Computed values

r²SCAN+rVV10 predicts that trimethoxy(propyl)silane adsorbed on wurtzite CoO(0001) with 5.7 bridging OH per nm² (a model of cobalt's native oxide) (1.40 nm² cell) (remark: includes a rearrangement of the surface) has a shortest distance from the molecule's Si to the surface's O of 1.70 Å, a shortest distance from the molecule's O to the surface's Co of 2.07 Å, a shortest distance from the molecule's O to the surface's H of 1.80 Å, a maximum Si-O bond elongation upon adsorption of 13 % and a Bader charge of the adsorbate of 0.04 e.